DFT-PBE predicts that HfN₂OTi₂ (I4mm, no. 107) has an average volume per atom of 10.6 Å³ per atom.
PET-OMat-S (machine-learned potential) predicts that N₃TiZr₂ (C2/m, no. 12) has an average volume per atom of 11.3 Å³ per atom.
PBE+D3(BJ) gives NbPtS₂Se₂ (P3m1, no. 156) an average volume per atom of 19.3 Å³ per atom.
SevenNet-0 (machine-learned potential) predicts that KLiNb₂O₆ (R32, no. 155) (at a pressure of 8 GPa) has an average volume per atom of 11.9 Å³ per atom.